Simulation summary

* trigonal CsRb(BH<sub>4</sub>)<sub>2</sub> (space group P-3m1): r2SCAN meta-GGA B–H nearest-neighbor distance 1.22 angstrom, Cs–H nearest-neighbor distance 2.97 angstrom, Rb–H nearest-neighbor distance 2.98 angstrom